Calculated properties

HSE06 on r2SCAN geometries run on amorphous multicomponent oxide with In, Ga and Zn cations in a mole ratio of 1:3:2, O atom (bonded to 1 In, 1 Ga and 2 Zn at 1.89 to 2.26 Å), sample 8, generated by quenching, no defect introduced (remark: such values missed their lab check; a learned potential made the glass) finished: quadrupole coupling C_Q of ¹⁷O = 3.41 MHz
LAK on r2SCAN geometries run on amorphous In-Ga oxide (In:Ga = 1:5), O atom (bonded to 1 In and 2 Ga; 3.03 Å from the defect) at an O vacancy (charge 0; the missing O was bonded to 1 In and 2 Ga; nearest metals Ga at 1.5 Å, Ga at 1.7 Å, In at 2.2 Å, Ga at 3.5 Å and Ga at 3.6 Å) (remark: such values missed their lab check; a learned potential made the glass) finished: quadrupole coupling C_Q of ¹⁷O = 4.24 MHz
HSE06 on r2SCAN geometries run on amorphous indium-gallium oxide (1:2 In:Ga), O atom (bonded to 3 In and 1 Ga; 2.65 Å from the defect) at interstitial H (charge -1; as H on metal; nearest metals In at 1.8 Å, Ga at 2.3 Å, Ga at 2.5 Å, In at 3.0 Å and In at 3.1 Å) (remark: such values missed their lab check; a learned potential made the glass; usually not the lowest form at this charge; the sign means little, as η is near 1) finished: quadrupole coupling C_Q of ¹⁷O = -2.57 MHz
HSE06 on r2SCAN geometries run on amorphous multicomponent oxide with In, Ga and Zn cations in a mole ratio of 3:1:1, O atom (bonded to 2 In and 1 Ga; 2.83 Å from the defect) at an O vacancy (charge 0; the missing O was bonded to 1 In and 2 Ga; nearest metals In at 1.5 Å, Ga at 1.6 Å, Ga at 2.4 Å, Zn at 2.7 Å and In at 3.4 Å) (remark: such values missed their lab check; a learned potential made the glass) finished: quadrupole coupling C_Q of ¹⁷O = 4.58 MHz
LAK on r2SCAN geometries run on amorphous multicomponent oxide with In, Ga and Zn cations in a mole ratio of 3:2:1, O atom (bonded to 1 In and 2 Ga; 3.15 Å from the defect) at an O vacancy holding one H (charge -1; as H on metal; the missing O was bonded to 2 In, 1 Ga and 1 Zn; nearest metals Ga at 1.9 Å, Zn at 2.1 Å, In at 2.2 Å, In at 2.4 Å and In at 3.6 Å) (remark: such values missed their lab check; a learned potential made the glass; it may ionize in a larger cell; metals trap two of the electrons, and in HSE06 such forms are almost never as stable as charge +1; the sign means little, as η is near 1) finished: quadrupole coupling C_Q of ¹⁷O = 4.01 MHz
r²SCAN run on amorphous multicomponent oxide with In, Ga and Zn cations in a mole ratio of 2:1:2, O atom (bonded to 1 In, 1 Ga and 2 Zn; 2.74 Å from the defect) at an O vacancy (charge 0; the missing O was bonded to 2 In, 1 Ga and 1 Zn; nearest metals Zn at 1.5 Å, Ga at 1.6 Å, In at 2.7 Å, In at 2.7 Å and Zn at 3.2 Å) (remark: such values missed their lab check; a learned potential made the glass) finished: quadrupole coupling C_Q of ¹⁷O = -4.21 MHz, field-gradient asymmetry η = 0.25
r²SCAN run on amorphous indium-zinc oxide (1:1 In:Zn), O atom (bonded to 1 In and 3 Zn at 1.93 to 2.19 Å), sample 5, generated by quenching, no defect introduced (remark: such values missed their lab check; a learned potential made the glass) finished: quadrupole coupling C_Q of ¹⁷O = 2.40 MHz, field-gradient asymmetry η = 0.84
LAK on r2SCAN geometries run on amorphous multicomponent oxide with In, Ga and Zn cations in a mole ratio of 2:1:1, O atom (bonded to 2 In and 1 Ga; 3.60 Å from the defect) at an O vacancy with one H 2.1 Å away (charge -1; as H on metal; the missing O was bonded to 2 In and 1 Ga; the metals nearest to the vacant site are Ga at 1.5 Å, In at 1.7 Å, In at 2.3 Å, Ga at 3.8 Å and In at 3.9 Å) (remark: such values missed their lab check; a learned potential made the glass; metals trap two of the electrons, and in HSE06 such forms are almost never as stable as charge +1) finished: quadrupole coupling C_Q of ¹⁷O = 3.47 MHz
r²SCAN run on amorphous Ga-Zn oxide (Ga:Zn = 1:1), O atom (neighbours Ga at 1.88 Å (which has 4 O), Ga at 1.89 Å (4 O), Zn at 1.99 Å (4 O); 2.38 Å from the defect) at an O vacancy holding one H (charge +1; as H on metal; the missing O was bonded to 2 Ga and 2 Zn; nearest metals Ga at 1.8 Å, Ga at 2.1 Å, Zn at 2.4 Å, Zn at 2.4 Å and Zn at 3.5 Å) (remark: such values missed their lab check; a learned potential made the glass) finished: quadrupole coupling C_Q of ¹⁷O = 6.13 MHz, field-gradient asymmetry η = 0.22
r²SCAN run on amorphous gallium-zinc oxide (2:1 Ga:Zn), O atom (bonded to 2 Ga and 1 Zn at 1.82 to 2.00 Å), sample 3, generated by quenching, no defect introduced (remark: such values missed their lab check; a learned potential made the glass) finished: quadrupole coupling C_Q of ¹⁷O = 5.92 MHz, field-gradient asymmetry η = 0.40
HSE06 on r2SCAN geometries run on amorphous multicomponent oxide with In, Ga and Zn cations in a mole ratio of 1:4:1, O atom (bonded to 1 In and 2 Ga at 1.85 to 2.04 Å), sample 3, generated by quenching, no defect introduced (remark: such values missed their lab check; a learned potential made the glass) finished: quadrupole coupling C_Q of ¹⁷O = 5.89 MHz
r²SCAN run on amorphous Ga2O3, O atom (bonded to 2 Ga; 2.70 Å from the defect) at an O vacancy (charge 0; the missing O was bonded to 3 Ga; nearest metals Ga at 1.6 Å, Ga at 1.6 Å, Ga at 2.7 Å, Ga at 3.1 Å and Ga at 3.6 Å) (remark: such values missed their lab check; a learned potential made the glass) finished: quadrupole coupling C_Q of ¹⁷O = -5.46 MHz, field-gradient asymmetry η = 0.61
r²SCAN run on amorphous gallium-zinc oxide (1:2 Ga:Zn), O atom (bonded to 1 Ga and 2 Zn; to 1 Ga and 3 Zn without the defect; 3.46 Å from the defect) at an O vacancy holding two H (charge 0; as two H on metals; the missing O was bonded to 1 Ga and 3 Zn; nearest metals Zn at 2.0 Å, Ga at 2.2 Å, Zn at 2.3 Å, Zn at 2.3 Å and Ga at 3.3 Å) (remark: such values missed their lab check; a learned potential made the glass) finished: quadrupole coupling C_Q of ¹⁷O = -2.57 MHz, field-gradient asymmetry η = 0.23
LAK on r2SCAN geometries run on amorphous In-Zn oxide (In:Zn = 1:3), O atom (bonded to 1 In and 4 Zn; to 1 In and 3 Zn without the defect; 3.74 Å from the defect) at an O vacancy holding one H (charge -1; as H on metal; the missing O was bonded to 1 In and 3 Zn; nearest metals Zn at 1.9 Å, Zn at 2.1 Å, Zn at 2.1 Å, In at 2.2 Å and Zn at 3.1 Å) (remark: such values missed their lab check; a learned potential made the glass; it may ionize in a larger cell; metals trap two of the electrons, and in HSE06 such forms are almost never as stable as charge +1; the sign means little, as η is near 1) finished: quadrupole coupling C_Q of ¹⁷O = -1.39 MHz
HSE06 on r2SCAN geometries run on amorphous gallium-zinc oxide (1:5 Ga:Zn), O atom (bonded to 1 Ga and 2 Zn; 3.79 Å from the defect) at interstitial H (charge -1; as a hydroxyl; nearest metals Ga at 2.2 Å, Ga at 2.5 Å, Zn at 2.6 Å, Zn at 2.6 Å and Zn at 2.9 Å) (remark: such values missed their lab check; a learned potential made the glass; it may ionize in a larger cell; metals trap two of the electrons, and in HSE06 such forms are almost never as stable as charge +1) finished: quadrupole coupling C_Q of ¹⁷O = -4.96 MHz
r²SCAN run on amorphous indium-zinc oxide (1:2 In:Zn), O atom (bonded to 4 Zn; 3.90 Å from the defect) at interstitial H (charge -1; as H on metal; nearest metals Zn at 1.7 Å, Zn at 1.7 Å, Zn at 2.6 Å, Zn at 2.7 Å and Zn at 2.9 Å) (remark: such values missed their lab check; a learned potential made the glass; usually not the lowest form at this charge; includes a lasting rearrangement of the glass) finished: quadrupole coupling C_Q of ¹⁷O = 1.11 MHz, field-gradient asymmetry η = 0.15
HSE06 on r2SCAN geometries run on amorphous multicomponent oxide with In, Ga and Zn cations in a mole ratio of 4:1:1, O atom (bonded to 3 In and 1 Zn at 1.93 to 2.29 Å), sample 6, generated by quenching, no defect introduced (remark: such values missed their lab check; a learned potential made the glass) finished: quadrupole coupling C_Q of ¹⁷O = -2.35 MHz
r²SCAN run on amorphous multicomponent oxide with In, Ga and Zn cations in a mole ratio of 1:2:1, O atom (bonded to 2 Ga and 1 Zn; 2.84 Å from the defect) at an O vacancy (charge 0; the missing O was bonded to 1 In, 1 Ga and 1 Zn; nearest metals Ga at 1.7 Å, In at 1.8 Å, Zn at 1.9 Å, Ga at 3.7 Å and In at 4.0 Å) (remark: such values missed their lab check; a learned potential made the glass) finished: quadrupole coupling C_Q of ¹⁷O = -6.26 MHz, field-gradient asymmetry η = 0.68
r²SCAN run on amorphous In-Ga oxide (In:Ga = 2:1), O atom (bonded to 1 In and 2 Ga; 2.71 Å from the defect) at an O vacancy holding one H (charge -1; as H on metal; the missing O was bonded to 1 In and 2 Ga; nearest metals In at 1.5 Å, Ga at 2.1 Å, Ga at 2.1 Å, In at 3.2 Å and Ga at 3.4 Å) (remark: such values missed their lab check; a learned potential made the glass; the structure isn't a minimum in HSE06; it may ionize in a larger cell; metals trap two of the electrons, and in HSE06 such forms are almost never as stable as charge +1) finished: quadrupole coupling C_Q of ¹⁷O = -4.42 MHz, field-gradient asymmetry η = 0.86
HSE06 on r2SCAN geometries run on amorphous gallium-zinc oxide (5:1 Ga:Zn), O atom (neighbours Ga at 1.86 Å (which has 3 O), Ga at 1.87 Å (4 O), Ga at 2.18 Å (4 O); 2.77 Å from the defect) at an O vacancy with one H 2.4 Å away (charge -1; as H on metal; the missing O was bonded to 2 Ga and 1 Zn; the metals nearest to the vacant site are Ga at 1.5 Å, Zn at 1.7 Å, Ga at 2.1 Å, Ga at 2.6 Å and Ga at 2.9 Å) (remark: such values missed their lab check; a learned potential made the glass; metals trap two of the electrons) finished: quadrupole coupling C_Q of ¹⁷O = 5.69 MHz, field-gradient asymmetry η = 0.83
r²SCAN run on amorphous multicomponent oxide with In, Ga and Zn cations in a mole ratio of 2:3:1, O atom (bonded to 2 In and 1 Ga; 2.90 Å from the defect) at interstitial H (charge +1; as a hydroxyl; nearest metals Ga at 2.3 Å, In at 2.6 Å, In at 2.7 Å, In at 2.9 Å and In at 2.9 Å) (remark: such values missed their lab check; a learned potential made the glass) finished: quadrupole coupling C_Q of ¹⁷O = 5.12 MHz, field-gradient asymmetry η = 0.21
HSE06 on r2SCAN geometries run on InGaZnO4 (amorphous), O atom (bonded to 2 In and 1 Zn; 3.34 Å from the defect) at an O vacancy holding two H (charge 0; as one H on metal and a hydroxyl; the missing O was bonded to 3 In; nearest metals In at 2.0 Å, In at 2.2 Å, In at 2.3 Å, Zn at 3.0 Å and In at 3.2 Å) (remark: such values missed their lab check; a learned potential made the glass; includes a lasting rearrangement of the glass) finished: quadrupole coupling C_Q of ¹⁷O = 3.20 MHz
LAK on r2SCAN geometries run on amorphous indium-gallium oxide (1:1 In:Ga), O atom (bonded to 3 Ga; 3.40 Å from the defect) at interstitial H (charge +1; as a hydroxyl; nearest metals Ga at 2.4 Å, Ga at 2.7 Å, In at 2.8 Å, In at 2.8 Å and In at 2.8 Å) (remark: such values missed their lab check; a learned potential made the glass) finished: quadrupole coupling C_Q of ¹⁷O = 5.64 MHz
HSE06 on r2SCAN geometries run on amorphous In-Zn oxide (In:Zn = 2:1), O atom (bonded to 2 In and 1 Zn at 1.94 to 2.04 Å), defect-free, quenched sample 8 (remark: such values missed their lab check; a learned potential made the glass) finished: quadrupole coupling C_Q of ¹⁷O = 5.66 MHz
r²SCAN run on amorphous In2O3, O atom (bonded to 4 In at 2.10 to 2.24 Å), defect-free, quenched sample 7 (remark: such values missed their lab check; a learned potential made the glass) finished: quadrupole coupling C_Q of ¹⁷O = 2.36 MHz, field-gradient asymmetry η = 0.69
r²SCAN run on amorphous multicomponent oxide with In, Ga and Zn cations in a mole ratio of 1:1:2, O atom (bonded to 1 In, 1 Ga and 1 Zn at 1.82 to 2.26 Å), sample 7, generated by quenching, no defect introduced (remark: such values missed their lab check; a learned potential made the glass) finished: quadrupole coupling C_Q of ¹⁷O = 5.50 MHz, field-gradient asymmetry η = 0.51
r²SCAN run on amorphous In-Ga-Zn oxide (In:Ga:Zn = 2:1:3), O atom (bonded to 1 In and 3 Zn at 1.94 to 2.19 Å), defect-free, quenched sample 6 (remark: such values missed their lab check; a learned potential made the glass) finished: quadrupole coupling C_Q of ¹⁷O = 1.20 MHz, field-gradient asymmetry η = 0.46
LAK on r2SCAN geometries run on amorphous In-Ga oxide (In:Ga = 3:1), O atom (bonded to 1 In and 2 Ga; 3.34 Å from the defect) at an O vacancy (charge 0; the missing O was bonded to 3 In and 1 Ga; nearest metals In at 1.5 Å, In at 2.4 Å, Ga at 2.5 Å, In at 2.6 Å and In at 2.8 Å) (remark: such values missed their lab check; a learned potential made the glass; it may ionize in a larger cell; includes a lasting rearrangement of the glass) finished: quadrupole coupling C_Q of ¹⁷O = 5.43 MHz
HSE06 on r2SCAN geometries run on amorphous multicomponent oxide with In, Ga and Zn cations in a mole ratio of 1:3:6, O atom (bonded to 1 Ga and 2 Zn; 2.96 Å from the defect) at an O vacancy (charge +2; the missing O was bonded to 1 In, 1 Ga and 2 Zn; nearest metals Ga at 2.2 Å, Zn at 2.2 Å, Zn at 2.3 Å, In at 2.5 Å and Zn at 2.9 Å) (remark: such values missed their lab check; a learned potential made the glass) finished: quadrupole coupling C_Q of ¹⁷O = 5.52 MHz